Simulation summary

Q: What does DFT-HSE06 give for a neutral calcium-on-magnesium antisite defect in BaCaMgTe3 (barium calcium magnesium telluride) in Cmcm, orthorhombic (36-atom cell)?
A: The average outward displacement of the defect's nearest neighbors is 0.163 Å and the displacement d_max of the most displaced host atom is 0.188 Å.

Task: estimate the r²SCAN+D3(BJ) result for a neutral vacant sulfur site (site 4 of 8) in Hf2TiSnS8 (hafnium titanium tin sulfide) in P3m1, trigonal (36-atom cell).
Answer: average outward displacement of the defect's nearest neighbors 0.373 Å and displacement d_max of the most displaced host atom 0.393 Å

Task: estimate the DFT-r2SCAN result for a neutral arsenic-on-cadmium antisite defect in AsCdPSn in P1, triclinic (32-atom cell).
Answer: average outward displacement of the defect's nearest neighbors -0.056 Å and displacement d_max of the most displaced host atom 0.215 Å

Q: What does DFT-PBEsol give for a neutral vacant sulfur site (site 2 of 3) in Pb2SSe in Pm, monoclinic (24-atom cell)?
A: The average outward displacement of the defect's nearest neighbors is -0.033 Å and the displacement d_max of the most displaced host atom is 0.125 Å.